We ran PBE0-D3(BJ)//ωB97X-D3(BJ) on the gas-phase ion-pair formation e⁻ + CHClI → CHI⁺ + Cl⁻ + e⁻ (remark: not checked against measurements) and found that its thermochemical threshold at 0 K is 8.93 eV.
We ran PBEsol on HSE06 geometries on the (O_i + Zr_Si) complex in alpha-quartz silicon(IV) oxide [P3_221] (charge +2, spin 1, about C1 symmetry, nucleus: O with 1 Si at 1.62 Å and 1 Zr at 1.94 Å, 2.62 Å from the atom with the most spin) and found that its isotropic part of the ¹⁷O hyperfine tensor is -3.79 MHz, its ¹⁷O anisotropic HFCC A_aniso (A∥ = A_iso + 2A_aniso) is -3.64 MHz, its quadrupolar coupling constant χ of oxygen-17 is -2.51 MHz and its atomic spin population (Voronoi partitioning) is 0.045 electrons.
We ran RPBE//rev-vdW-DF2 on H loss from CH3C(CH3)N* to give CH3C(CH2)N* and H* on the N-terminated (10-11) facet of epsilon-TaN and found that its reaction barrier measured from the adsorbed reactant is 0.84 eV.
When the recoil ejection of H from the surface of (0001)-oriented beta-Si3N4 with 6.0 NH2 plus 6.0 NH per nm² of surface (outermost H coordinated to 1 N of the surface, one run after a 5.363 eV kick straight out along the normal, lateral cell area 1.50 nm², 0 K) is calculated with r²SCAN molecular dynamics, the net upward shift of the hydrogen atom 1.82 fs into the trajectory is 0.53 Å, the net upward shift of the hydrogen atom 4.51 fs into the trajectory is 1.03 Å, the net upward shift of the hydrogen atom 8.9 fs into the trajectory is 1.51 Å, the net upward shift of the hydrogen atom 15.69 fs into the trajectory is 2.05 Å and the net upward shift of the hydrogen atom 23.26 fs into the trajectory is 2.57 Å.
When a Cl atom (bonded to Mo) of intact adsorbed MoO2Cl2 on clean MgO(100) slab (adsorbed at an areal density of 0.71/nm²) is calculated with r²SCAN ΔSCF on r²SCAN+rVV10 geometries (remark: its lab check passed, but had no case like this; a bond of the surface opens; less sure, as electrons probably drifted into a level that the hole pulls down), the Cl 2p3/2 XPS binding energy referred to the vacuum level of the surface before adsorption and calibrated to a single measured peak is 203.18 eV.
When CH3C(CH2)O on the (0001) surface of ruthenium is calculated with rev-vdW-DF2 (remark: this method missed its lab check), the reaction energy to form it from the gases CH4, H2O and H2 is 1.78 eV.
We ran rev-vdW-DF2 on an adlayer of Cp on Si-terminated IrSi(011) (axes b < a < c) (surface cell area 1.57 nm²) and found that its work function at a coverage of 2.5 per nm² is 4.36 eV, its layer-averaged Bader charge of the adsorbates at a surface density of 2.5 nm⁻² is -1.21 e, its work function at a coverage of 3.2 per nm² is 4.48 eV, its layer-averaged Bader charge of the adsorbates at a surface density of 3.2 nm⁻² is -0.95 e, its work function at a coverage of 3.8 per nm² is 4.55 eV and its layer-averaged Bader charge of the adsorbates at a surface density of 3.8 nm⁻² is -0.79 e.
When a vacancy of W in free-standing monolayer WSe2 (2H) under 4% biaxial tension is calculated with HSE06 (remark: such values missed their lab check), the (0/+1) charge transition level above the VBM is 0.00 eV, the donor ionization energy (0/+1) is 1.49 eV, the (+1/0) charge transition level relative to the vacuum level is -5.60 eV, the acceptor ionization energy (-1/0) is 0.98 eV, the (-1/0) charge transition level below the CBM is 0.50 eV and the (0/-1) charge transition level relative to the vacuum level is -4.61 eV.